DFT results

## SrPdSi (#198), r2SCAN-relaxed structure
r2SCAN + Boltzmann transport with a constant mean free path results
remark: this method missed its lab check
apparent carrier density from the size of the mean Hall coefficient at 295 K: 0.542 ×10²² cm⁻³
Hall mobility at 295 K per nm of mean free path: 2.80 cm²/(V s)